{"formula": "rubidium fluorosulfite", "sg": "P2₁/m", "xc": "r2SCAN meta-GGA", "elastic stiffness constant C44 [GPa]": 6.0, "elastic stiffness constant C55 [GPa]": 6.4, "elastic stiffness constant C66 [GPa]": 15.0, "elastic stiffness constant C15 [GPa]": 1.5, "elastic stiffness constant C25 [GPa]": 0.4, "elastic stiffness constant C35 [GPa]": 2.9}
{"formula": "Ti₆PtSe₂", "sg": "P6̄2m", "xc": "r2SCAN meta-GGA", "ε″ (interband, 3 eV)": 17, "ε″ (interband, 5 eV)": 6.7}
{"formula": "Ca2Au6Zn9", "sg": "P6/mmm", "xc": "r2SCAN meta-GGA", "CIELAB lightness": 88, "CIELAB a*": 3, "CIELAB b*": 5, "C*": 6}
{"formula": "N₂TeSe₂", "sg": "C2/m", "xc": "r²SCAN+rVV10", "conduction-band mass along the layers [mₑ]": 0.14, "conduction-band density-of-states effective mass [mₑ]": 0.57, "effective density of states in the conduction band at 300 K [cm⁻³]": 1.1e+19, "E_CB2 − E_CB1 [eV]": 0.70, "mh [mₑ]": 0.85, "effective mass of holes within the layers [mₑ]": 0.57}
{"formula": "LaSc₂In₂", "sg": "P4/mbm", "xc": "r2SCAN meta-GGA", "magnitude of the Sc quadrupole coupling constant [MHz]": 2.52, "max. NQR freq. (Sc) [MHz]": 0.502, "EFG Vzz (In) [×10²¹ V/m²]": -11.7, "asymmetry parameter of the electric field gradient at In": 0.94, "magnitude of the In quadrupole coupling constant [MHz]": 218, "max. NQR freq. (In) [MHz]": 33.6}
{"formula": "C₃H₂AgN₃O₂", "sg": "P2₁/c", "xc": "r²SCAN+rVV10", "mh* along b [mₑ]": 5.7, "mh* (∥ c) [mₑ]": 9.6}
{"formula": "Cs₂RbMn₂Cl₇", "sg": "I4/mmm", "xc": "r²SCAN+U+rVV10", "volume [A^3/atom]": 29}
{"formula": "K₄Ce₃PaS₈", "sg": "R3̄m", "xc": "r²SCAN+rVV10", "saturation magnetisation μ_0M_s [T]": 0.13, "P(EF) [%]": 95}
{"formula": "Fe₆Si", "sg": "R3̄m", "xc": "r2SCAN meta-GGA", "unscreened free-carrier plasma energy ħω_p [eV]": 5.43, "lowest bare plasma energy over all polarisations [eV]": 4.72, "lowest plasmon energy ħω_pl [eV]": 17.84, "localized surface plasmon resonance quality factor −ε1/ε2 at 633 nm": 0.17, "solar absorptance at zero transmittance [%]": 38, "T_lum (film thickness 10 nm) [%]": 26}
{"formula": "CaNd2Po4", "sg": "P2/m", "xc": "r²SCAN+rVV10", "electron band mass [mₑ]": 0.35}
{"formula": "Ta₄Mo", "sg": "I4/mmm", "xc": "r2SCAN meta-GGA", "formation energy per atom [eV/atom]": -0.1}
{"formula": "Fr2CrI6", "sg": "Fm-3m", "xc": "HSE06 hybrid DFT", "calculated VBM–CBM gap [eV]": 0.0}
{"formula": "ZrNi₄Ir", "sg": "F4̄3m", "xc": "r2SCAN meta-GGA", "plasma energy [eV]": 3.01, "root-mean-square Fermi velocity [×10⁵ m/s]": 2.50, "electrical resistivity times electron MFP [×10⁻¹⁶ Ω m²]": 14.7, "charge-current spin polarization Pj [%]": 11}
{"formula": "K₂LiPu₃O₁₂", "sg": "R3̄m", "xc": "r2SCAN meta-GGA", "calculated VBM–CBM gap [eV]": 1.2}
{"formula": "Ti₅NbIn₆", "sg": "Immm", "xc": "r2SCAN meta-GGA", "volume [A^3/atom]": 19}
{"formula": "WAl3", "sg": "C2/m", "xc": "r2SCAN meta-GGA", "elastic stiffness constant C46 [GPa]": -14.7}
{"formula": "Sr₂PtInO₆", "sg": "P2₁/c", "xc": "r2SCAN meta-GGA", "shear elastic modulus [GPa]": 57.6, "E [GPa]": 154, "transverse contraction ratio": 0.34, "mass density [g cm⁻³]": 7.33, "inverse volume compressibility [GPa]": 155, "universal anisotropy index A^U": 0.19}
{"formula": "LaTa₃O₉", "sg": "C2/m", "xc": "r2SCAN meta-GGA", "per-atom electron population of the occupied O(2p) states": 4.9, "DOS-weighted average of E − E_VBM over occupied O 2p states [eV]": -2.45}
{"formula": "Sr₂Np₂O₇", "sg": "P2₁/m", "xc": "r²SCAN shifted to the HSE06 gap", "E_onset (direct absorption, α = 1/μm) [eV]": 2.97, "calculated absorption onset relative to the band gap [eV]": 0.00, "E_onset (direct absorption, α = 10/μm) [eV]": 3.23, "589 nm absorption coefficient due to k-conserving transitions [per μm]": 0.00, "ideal PCE at 0.5 μm absorber thickness (direct transitions only) [%]": 4.9}
{"formula": "NiPdSe₄", "sg": "P2/m", "xc": "r²SCAN+rVV10", "450 nm reflectance [%]": 64, "550 nm reflectance [%]": 67, "633 nm reflectance [%]": 64, "650 nm reflectance [%]": 64}
{"formula": "Ag2Hf(PO4)2", "sg": "P-3", "xc": "r²SCAN shifted to the HSE06 gap", "E_onset (direct absorption, α = 1/μm) [eV]": 5.21, "calculated absorption onset relative to the band gap [eV]": 0.47, "E_onset (direct absorption, α = 10/μm) [eV]": 6.37, "589 nm absorption coefficient due to k-conserving transitions [per μm]": 0.00, "ideal PCE at 0.5 μm absorber thickness (direct transitions only) [%]": 0.0}
{"formula": "B2 rubidium bromide", "xc": "r²SCAN+rVV10", "linear pressure coefficient of Eg [meV/GPa]": 209, "calculated change in band gap per unit volumetric strain [eV]": -4.10, "calculated dE_g^dir/d ln V [eV]": -4.10, "inverse volume compressibility [GPa]": 19.6, "experimental value": "bulk modulus 14.8 GPa (CsCl structure, high-pressure phase, equation-of-state fit extrapolated to zero pressure, high-pressure X-ray diffraction); RbBr (NaCl structure, Fm-3m): pressure slope of the gap 179 meV/GPa (from exciton energy shift)"}
{"formula": "HfPdGa", "sg": "P6̄2c", "xc": "r2SCAN meta-GGA", "CIELAB lightness": 79, "CIELAB a*": -2, "CIELAB b*": 3, "C*": 3}
{"formula": "CuAgAu2", "sg": "P4/mmm", "xc": "r2SCAN meta-GGA", "ε″ (interband, 3 eV)": 7.5, "ε″ (interband, 5 eV)": 4.6}
{"formula": "NaAuP", "sg": "C2/m", "xc": "r2SCAN meta-GGA", "Au-5d N(EF) per eV per Au atom": 0.031, "P-3p N(EF) per eV per P atom": 0.043}
{"formula": "Zr₃Fe₄As₄", "sg": "Pm", "xc": "r2SCAN meta-GGA", "DOS at EF [per eV per atom]": 0.29}
{"formula": "YCo₂Ga₃", "sg": "P6/mmm", "xc": "r2SCAN meta-GGA", "Y-4d N(EF) per eV per Y atom": 0.41, "Co-3d N(EF) per eV per Co atom": 0.80, "Ga-4s N(EF) per eV per Ga atom": 0.013, "Ga-4p N(EF) per eV per Ga atom": 0.17}
{"formula": "LaRhTe", "sg": "P63/mmc", "xc": "r2SCAN meta-GGA", "unscreened free-carrier plasma energy ħω_p [eV]": 2.15, "lowest bare plasma energy over all polarisations [eV]": 1.29, "lowest plasmon energy ħω_pl [eV]": 13.61, "solar absorptance at zero transmittance [%]": 55, "T_lum (film thickness 10 nm) [%]": 24, "width of the hyperbolic frequency range [eV]": 0.15}
{"formula": "Rh2CoAl", "sg": "P4/mmm", "xc": "r2SCAN meta-GGA", "rhodium site moment [μB]": 0.50, "cobalt site moment [μB]": 2.31}
{"formula": "Co₅IrGa₆", "sg": "Cmmm", "xc": "r2SCAN meta-GGA", "compression modulus [GPa]": 189}
{"formula": "Sc6SbS5", "sg": "C2/m", "xc": "r2SCAN meta-GGA", "Sc-3d N(EF) per eV per Sc atom": 0.82, "Sb-5s N(EF) per eV per Sb atom": 0.004, "Sb-5p N(EF) per eV per Sb atom": 0.15, "S-3p N(EF) per eV per S atom": 0.054}
{"formula": "YIr₃Ga₂", "sg": "P6/mmm", "xc": "r2SCAN meta-GGA", "elastic stiffness constant C11 [GPa]": 314, "elastic stiffness constant C12 [GPa]": 107, "elastic stiffness constant C13 [GPa]": 142, "elastic stiffness constant C33 [GPa]": 353, "elastic stiffness constant C44 [GPa]": 92.7}